Simulation summary

r²SCAN with HSE06 band edges + a polaron self-interaction correction run on HfZrO4 (space group P-1), Sr on Hf's site, an ordered alloy, in the growth that favours it most, with chemical potentials relative to the elements of -5.72 eV for Sr and -9.21 eV for Hf (remark: not checked against measurements) finished: formation energy with Fermi level at valence band top (charge -1) = 5.45 eV
r²SCAN+rVV10 with HSE06 band edges run on wurtzite CdSe (space group P63mc), Ir on Cd's site, in the growth that favours it most, with chemical potentials relative to the elements of 0 eV for Ir and -0.83 eV for Cd (remark: not checked against measurements) finished: formation energy with Fermi level at valence band top (charge +2) = 1.71 eV, formation energy with Fermi level at valence band top (charge +1) = 2.00 eV, formation energy with Fermi level at valence band top (charge 0) = 2.77 eV, formation energy with Fermi level at valence band top (charge -1) = 4.71 eV, formation energy with Fermi level in mid gap = 2.77 eV
r²SCAN with HSE06 band edges run on AlGa3P4 (space group P-43m, #215), Pt atom occupying an Al lattice site, ordered phase of the alloy, optimal growth conditions for incorporation, chemical potentials of -1.29 eV (Pt) and -0.95 eV (Al) relative to their elemental references (remark: a lower state may be missing; not checked against measurements) finished: formation energy with Fermi level at valence band top (charge 0) = 2.78 eV, formation energy with Fermi level at valence band top (charge -1) = 3.76 eV, formation energy with Fermi level in mid gap = 2.61 eV
r²SCAN with HSE06 band edges run on InAl3P4 (space group P-43m), Sc on Al's site, an ordered alloy, in the growth that favours it most, with chemical potentials relative to the elements of -2.64 eV for Sc and -0.74 eV for Al (remark: not checked against measurements) finished: formation energy with Fermi level at valence band top (charge 0) = 1.43 eV, formation energy with Fermi level at valence band top (charge -1) = 4.09 eV, formation energy with Fermi level in mid gap = 1.43 eV
r²SCAN with HSE06 band edges run on ferroelectric lithium metaniobate, Au interstitial defect, optimal growth conditions for doping, Au at 0 eV on a chemical-potential scale where the pure element is 0 (remark: a lower state may be missing; an unsure finite-size correction; the guest may have taken a host atom's site; not checked against measurements) finished: formation energy with Fermi level at valence band top (charge +5) = -7.75 eV
hybrid DFT (HSE06) run on rhombohedral barium metatitanate (space group R3m, #160), Ir atom occupying a Ba lattice site, using elemental reference phases for the atomic chemical potentials (remark: a hybrid suits this metal reservoir poorly; not checked against measurements) finished: formation energy with Fermi level at valence band top (charge +1) = 5.73 eV, formation energy with Fermi level at valence band top (charge 0) = 8.45 eV, formation energy with Fermi level at valence band top (charge -1) = 11.22 eV
r²SCAN+rVV10 with HSE06 band edges run on ZnMgSe2 (space group P-4m2, #115), Cr atom occupying a Mg lattice site, ordered phase of the alloy, optimal growth conditions for incorporation, chemical potentials of 0 eV (Cr) and -1.47 eV (Mg) relative to their elemental references (remark: not checked against measurements) finished: formation energy with Fermi level at valence band top (charge +2) = -0.52 eV, formation energy with Fermi level at valence band top (charge +1) = -0.23 eV, formation energy with Fermi level at valence band top (charge 0) = 0.85 eV, formation energy with Fermi level at valence band top (charge -1) = 3.28 eV, formation energy with Fermi level in mid gap = 0.85 eV
r²SCAN+rVV10 with HSE06 band edges run on cristobalite-like germanium(IV) selenide (space group I-42d, #122), Co atom occupying a Ge lattice site, under the most favourable growth conditions for the dopant, Δμ_Co = -0.5 eV and Δμ_Ge = -0.27 eV relative to the elemental phases (remark: the defect may not keep this charge in a larger cell; not checked against measurements) finished: formation energy with Fermi level at valence band top (charge +2) = 1.50 eV
r²SCAN with HSE06 band edges run on beta-MoSi2 (space group P6222), interstitial Pd, in the growth that favours it most, with chemical potentials relative to the elements of -0.78 eV for Pd (remark: an unsure finite-size correction; a lower state may be missing; not checked against measurements) finished: formation energy with Fermi level at valence band top (charge 0) = 5.09 eV, formation energy with Fermi level at valence band top (charge -2) = 6.20 eV, formation energy with Fermi level at valence band top (charge -4) = 7.48 eV, formation energy with Fermi level in mid gap = 5.09 eV
r²SCAN+rVV10 with HSE06 band edges run on stibnite diantimony trisulfide (space group Pnma, #62), Nb atom occupying a Sb lattice site, substituting at Wyckoff site 4c with 5 S around it at a mean 2.70 Å, best-case growth environment for doping, Nb at -2.69 eV and Sb at 0 eV versus their elemental reservoirs (remark: not checked against measurements) finished: formation energy with Fermi level at valence band top (charge +2) = -0.75 eV, formation energy with Fermi level at valence band top (charge +1) = 0.35 eV, formation energy with Fermi level at valence band top (charge 0) = 1.68 eV, formation energy with Fermi level at valence band top (charge -1) = 3.12 eV, formation energy with Fermi level at valence band top (charge -2) = 4.55 eV, formation energy with Fermi level at valence band top (charge -3) = 6.20 eV
hybrid DFT (HSE06) run on Al3GaP4 (space group P-43m, #215), As interstitial defect, ordered alloy, elemental reference states for all atomic chemical potentials (remark: a lower state may be missing; the guest may have taken a host atom's site; not checked against measurements) finished: formation energy with Fermi level at valence band top (charge +4) = 2.33 eV
r²SCAN with HSE06 band edges + a hydrogenic model with r²SCAN's band mass run on Aurivillius-phase strontium bismuth tantalum oxide (space group Cmc21, #36), Gd atom occupying a Sr lattice site, under the most favourable growth conditions for the dopant, Δμ_Gd = -6.62 eV and Δμ_Sr = -5.08 eV relative to the elemental phases (remark: the guest's 4f shell is frozen; not checked against measurements) finished: formation energy with Fermi level at valence band top (charge 0) = 1.31 eV
r²SCAN with HSE06 band edges + a polaron self-interaction correction run on MgAl2O4 spinel (space group Fd-3m), K on Mg's site, in the growth that favours it most, with chemical potentials relative to the elements of -2.39 eV for K and -5.07 eV for Mg (remark: not converged with the cell's size; not checked against measurements) finished: formation energy with Fermi level at valence band top (charge 0) = 4.34 eV
r²SCAN with HSE06 band edges run on 3C-carborundum, W interstitial defect, optimal growth conditions for doping, W at -0.15 eV on a chemical-potential scale where the pure element is 0 (remark: a lower state may be missing; the defect may not keep this charge in a larger cell; an unsure finite-size correction; not checked against measurements) finished: formation energy with Fermi level at valence band top (charge +5) = 7.58 eV
hybrid DFT (HSE06) run on ZrO2 (space group Pca21), Rh on Zr's site, with the pure elements as reservoirs (remark: an unsure finite-size correction; a hybrid suits this metal reservoir poorly; not checked against measurements) finished: formation energy with Fermi level at valence band top (charge -5) = 28.76 eV
r²SCAN with HSE06 band edges run on luzonite AlGa3As4 (space group P-43m, #215), Te atom occupying an As lattice site, ordered phase of the alloy, optimal growth conditions for incorporation, chemical potentials of -0.89 eV (Te) and -0.9 eV (As) relative to their elemental references (remark: not checked against measurements) finished: formation energy with Fermi level at valence band top (charge +1) = -0.33 eV, formation energy with Fermi level at valence band top (charge -1) = 3.51 eV, formation energy with Fermi level in mid gap = 0.50 eV